First-principles data

crystal, space group, system, theory, calculated smallest direct gap [eV], median energy of the optical transitions [eV]
Mg2HgCdTe4, P3m1, lattice fixed to that of Mg2HgZnTe4, M08-SO, 2.940, 7.026
BaPb2Te3, P-3m1, (0001) plane strained biaxially by -1%, GW (G0W0 from HSE06), 2.009, 3.603